Calculated properties

formula, space group, case, functional, remark, calculated band gap [eV]
Hg5Sn, R32, -, DFT (r2SCAN), doubtful: it relaxed to a cell whose proportions differ from the given one's by over 8%, 0.00
Sn2HfSiO8, Cmm2, lattice parameters set to Sn2GeSiO8 values, DFT-PBE, -, 2.81
nickel carbonate (NiCO3), R-3c, -, B3LYP, -, 5.27
AuTlAsCl, P3m1, at 2 GPa, DFT (LDA), -, 0.00